First-principles data

| crystal | symmetry | case | functional | remark | result |
|---|---|---|---|---|---|
| HfO2 | P2_1/c | structure type: baddeleyite, cell with a < b < c, beta = 100 deg | r2SCAN | - | Bader charge of O (on the site beside 3 Hf) -1.30 e; Bader charge of O (on the site beside 4 Hf and 2 O) -1.36 e; Bader charge of Hf (on the site beside 7 O) 2.66 e |
| amorphous InGaZnO4 with 6.9 OH per nm² | - | surface O atom (bonded to Cl of the adsorbate; accepting an H bond from O; 1.5 Å above the adsorbate-free surface's top heavy atom) beside reacted ClF3 (split into ClF2O (with O from the slab, on In) and F (on In)), coverage 0.86 per nm² | r2SCAN on r2SCAN+rVV10 geometries | one small patch, and a learned potential made the glass; the surface is metastable, as it has a lower form; other products may be lower | atoms-in-molecules (AIM) charge on O in the ground state -0.83 e |
| hydroxyl-terminated α-Al2O3(0001) at a bridging OH coverage of 15.3 nm⁻² | - | surface O atom (bonded to 2 Al, and to Al of the adsorbate; level with the adsorbate-free surface's top heavy atom; one of 3 alike) beside the adsorbed product of the step O-H* + (O)2AlCl* → (O)3Al* + HCl (earlier: AlCl3 monomer binds at O-H and loses Cl as HCl, then the grafted group loses Cl as HCl to another O-H), adsorption density 0.73 nm⁻² | r2SCAN on r2SCAN+rVV10 geometries | the product may have lower forms | atoms-in-molecules (AIM) charge on O in the ground state -1.65 e; Bader charge on core-ionised O, counting the hole's positive charge -0.92 e; spread of the O 1s initial-state shifts across like atoms (highest minus lowest) 0.22 eV |
| monoclinic ZrO2 | - | vacancy–vacancy complex (VO–VZr), O site (3 × Zr, 2.05–2.16 Å), q = -2 | r2SCAN | - | QTAIM charge of a single O atom 2.2 Å away from the defect centre -1.22 e; QTAIM charge of a single O atom 2.3 Å away from the defect centre -1.21 e; QTAIM charge of a single O atom 2.5 Å away from the defect centre -1.28 e; QTAIM charge of a single O atom 2.6 Å away from the defect centre -1.28 e; QTAIM charge of a single Zr atom 2.7 Å away from the defect centre 2.60 e; QTAIM charge of a single O atom 3.0 Å away from the defect centre -1.32 e |
| silanol-terminated SiO2 (α-cristobalite, (101) face) with 4.9 single ≡Si–OH sites per nm² | - | surface O atom (bonded to H and Si, and to Hf of the adsorbate; level with the adsorbate-free surface's top heavy atom) beside the adsorbed product of the step Hf-O-H* + Ti(OMe)4 → Hf-O-Ti(OMe)3* + MeOH (earlier: HfCl4 binds at O-H and loses Cl as HCl, then H2O replaces the grafted group's Cl with OH, releasing HCl (three times)), adsorption density 0.61 nm⁻² | r2SCAN on r2SCAN+rVV10 geometries | the product may have lower forms | atoms-in-molecules (AIM) charge on O in the ground state -1.46 e; Bader charge on core-ionised O, counting the hole's positive charge -0.88 e |
| wurtzite ZnO | P63mc | Mg on Zn's site next to a vacancy of Zn, charge -2 | r2SCAN | - | QTAIM charge of a single O atom 1.4 Å away from the defect centre -1.36 e; QTAIM charge of a single O atom 2.2 Å away from the defect centre -1.25 e; mean QTAIM charge q(O) of 2 atoms 2.6 Å from the centre of the defect -1.36 e; mean QTAIM charge q(Zn) of 4 atoms 2.8 Å from the centre of the defect 1.27 e; mean QTAIM charge q(O) of 2 atoms 3.3 Å from the centre of the defect -1.24 e; QTAIM charge of a single O atom 3.4 Å away from the defect centre -1.35 e |
| β-Ga2O3 | C2/m | N–vacancy complex (NO–VO), charge +1, on the Ga site with 4 O at 1.84 to 1.87 Å, the O site with 4 Ga at 1.87 to 2.08 Å and the O site with 4 Ga at 1.87 to 2.08 Å, atom: O with 4 Ga at 1.89 to 2.06 Å, 2.1 Å from the defect | r2SCAN | - | QTAIM atomic charge of O in the ground state -1.31 e; shift in the QTAIM atomic charge of O from its value in the defect-free crystal -0.01 e |
| monoclinic HfO2(010) between Mo(110) electrodes with 5.6 more O per nm² | - | O atom (bonded to 4 Hf at 2.12 to 2.24 Å; 4.3 Å into the monoclinic HfO2(010) from the electrode's outer plane) in a stack | r2SCAN | one small model of the interface | oxygen net charge from Bader partitioning of the ground-state density -1.38 e; on-site electron population difference, core-hole state minus ground state, in bands within ~1 eV of EF 0.00 |
| NH-terminated TiN(111) (1 ML of NH on the sites of the next N layer) | - | O atom (in ClMoO2; bonded to Mo; accepting 2 H bonds from N; one of 2 alike) of the adsorbed product of the step N-H* + MoO2Cl2 → N-MoO2Cl* + HCl, adsorption density 1.08 nm⁻² | r2SCAN on r2SCAN+rVV10 geometries | an idealized termination; the product may have lower forms | atoms-in-molecules (AIM) charge on O in the ground state -0.88 e; Bader charge on core-ionised O, counting the hole's positive charge -0.63 e; Bader electrons gained by the adsorbate upon core-hole creation (overestimates the charge transfer) 0.84 |
| HfZrO4 | Pc | C–H complex (C_{O}–H_{i}), -3 charge state, polar o-phase, Hf and Zr ordered on alternate (001) planes, O site with O–Hf = 2.13–2.25 Å (×2) and O–Zr = 2.13–2.26 Å (×2) | r2SCAN | - | mean QTAIM charge q(O) of 2 atoms 3.7 Å from the centre of the defect -1.33 e; QTAIM charge of a single O atom 4.0 Å away from the defect centre -1.33 e |
| tetragonal rutile SnO2 | - | N–Zn complex (NO–ZnSn), charge +3, atom: O with 1 N at 1.28 Å and 2 Sn at 2.35 to 2.40 Å, 1.3 Å from the defect | r2SCAN | - | QTAIM atomic charge of O in the ground state -0.70 e; shift in the QTAIM atomic charge of O from its value in the defect-free crystal 0.59 e |
| OH- and H-passivated Si(100)-2×1 (one of each per dimer, OH lining one side of the row and H the other) | - | surface O atom (bonded to Si, and to C of the adsorbate; level with the adsorbate-free surface's top heavy atom) beside reacted CF2 (turned into CHF2 (with H from the slab, on O)), adsorption density 0.85 nm⁻² | r2SCAN on r2SCAN+rVV10 geometries | other products may be lower | atoms-in-molecules (AIM) charge on O in the ground state -1.42 e; Bader charge on core-ionised O, counting the hole's positive charge -0.82 e |
| cubic In2O3 | - | Nb atom occupying an In lattice site (NbIn), charge +2, on the In site with 6 O at 2.13 to 2.23 Å, atom: O with 1 Nb at 1.96 Å and 3 In at 2.27 to 2.37 Å, 2.0 Å from the defect | r2SCAN | - | QTAIM atomic charge of O in the ground state -1.24 e; shift in the QTAIM atomic charge of O from its value in the defect-free crystal 0.05 e |
| rutile GeO2 | - | N–vacancy complex (NO–VO), in the q = -1 charge state | r2SCAN | - | QTAIM charge of a single O atom 3.4 Å away from the defect centre -1.28 e; QTAIM charge of a single O atom 3.6 Å away from the defect centre -1.28 e; QTAIM charge of a single O atom 3.9 Å away from the defect centre -1.29 e |